Calculated properties

Compound & Space group & Theory & Remark & Result \\
\hline
BaSbO2Br & P4/nmm, #129 & r2SCAN+rVV10 & - & heat of formation -2.06 eV per atom \\
InRh5V6O24 & C2/m, #12 & LDA & - & calculated density 5.16 g/cm^3 \\
Cu3Au-coated iridium (111) at 400 °C under a strain of +1.5% & - & our DFT code (PBE) & - & minimum exchange energy with the second layer 0.94 eV; E_ads,CO -0.912 eV; M-CO stretch of top-site CO 400 cm⁻¹; C–O stretching frequency of atop CO 2053 cm⁻¹ \\
Bi2O2S & Pnnm, #58 & r2SCAN+rVV10 & - & calculated bandgap energy 1.17 eV \\
ThCoGa3 & I4mm & LDA & - & heat of formation -0.55 eV per atom \\
MgCu4In & F-43m, #216 & r2SCAN & - & average volume per atom 14.2 Å^3/atom \\
CsTi3Bi2Sb3 & P6_3/mmc, #194 & r2SCAN+rVV10 & - & average volume per atom 29.2 Å^3/atom \\
Ta5As4 & I4/m, #87 & r2SCAN & - & magnetization M 0.00 Bohr magnetons per atom \\
LiGeBO4 & I-4, #82 & r2SCAN+rVV10 & - & hole effective mass in the heaviest direction 9.61 m₀; splitting between the top two valence bands at the VBM 0.39 eV; minimum energy separation to the next conduction band for states near the CBM 2.83 eV; minimum splitting between the top two valence bands near the VBM 0.05 eV; absolute CBM offset between spin channels 0.00 eV; splitting between the spin-up and spin-down valence band maxima 0.00 eV \\
cubic perovskite AgMgF3 & Pm-3m, #221 & r2SCAN & - & calculated min. direct gap 3.31 eV \\
Sr4SbCl5 & Immm, #71 & r2SCAN+rVV10 & - & calculated density 3.37 g/cm^3; ΔE vs. competing phases 76 meV atom⁻¹; cohesive energy 4.17 eV per atom \\
KYSiS4 & P2_1, #4 & r2SCAN & - & magnetization M 0.00 Bohr magnetons per atom \\
Cd-doped (10^17.55 cm⁻³) GaSe alloyed with 50% InSe and grown at 650 °C with an anion share of 1 & - & VASP (PBEsol with hybrid band edges) & in holes, at the solubility limit & log10 of the doping limit per cubic centimeter 16.34 \\
RbPbF3 & Pnma, #62 & r2SCAN & - & calculated density 5.58 g/cm^3; ΔE vs. competing phases 24 meV atom⁻¹; cohesive energy 3.92 eV per atom \\
CaPtCd & Pnma, #62 & r2SCAN & - & calculated density 8.71 g/cm^3; cohesive energy 3.74 eV per atom; electronic density of states at the Fermi level N(E_F) 0.341 per eV per atom \\
Si: silicon with 1 F, 3 Si and 1 H added, in charge state +2, structure dc8a3d & - & our DFT code (PBEsol) & - & relative energy (starting structure = 0) 0.61 eV \\